Cd4Zn2S3Se3 (P3m1) by rSCAN (remark: doubtful: it includes the strain energy of another functional's geometry) => formation energy -0.77 eV/atom
Sr<sub>2</sub>Pt<sub>5</sub>Cd<sub>5</sub> (Amm2, no. 38) by r2SCAN+D3(BJ)+SOC (remark: doubtful: it includes the strain energy of another functional's geometry) => formation energy -0.51 eV/atom
HfZrWN<sub>3</sub> (P3m1, no. 156) by r2SCAN+rVV10 (remark: doubtful: it includes the strain energy of another functional's geometry) => formation energy -1.35 eV/atom
ordered W<sub>3</sub>Ga<sub>0.5</sub>Al<sub>0.5</sub> (Pm-3, no. 200) by MACE-MPA-0 (machine-learned potential) => formation energy -0.03 eV/atom